Computed values

formula; symmetry; functional; average volume per atom [Å³/atom]
BeCd2S3; I-4m2; DFT (LDA); 20
Zn₂PtSi; P6₃/mmc; r2SCAN+SOC; 15